an extra C atom in amorphous W64B20N16, mean over cells
functional: r2SCAN on a learned potential's geometries
remark: a learned potential made the glass; too high, as those sites weren't relaxed in DFT
median energy of its other sites above the most stable: 2.35 eV